Calculated properties

At the r²SCAN+rVV10 level, orthorhombic Ge4 S1 Se1 Te2 (Fmm2, No. 42) shows an interband contribution to ε2 at 0.5 eV of 3.8, an interband contribution to ε2 at 0.75 eV of 7.8, an interband contribution to ε2 at 1 eV of 18, an interband contribution to ε2 at 1.25 eV of 38, an interband contribution to ε2 at 1.5 eV of 54 and an interband contribution to ε2 at 2 eV of 41. According to r²SCAN, orthorhombic As1 Pd2 (Cmc21, No. 36) has a Pd 4d orbital occupancy per atom of 9.2, an occupied Pd 4d band centre relative to EF of -3.16 eV, an As 4s orbital occupancy per atom of 1.7, an occupied As 4s band centre relative to EF of -11.76 eV, an As 4p orbital occupancy per atom of 3.4 and an occupied As 4p band centre relative to EF of -4.60 eV.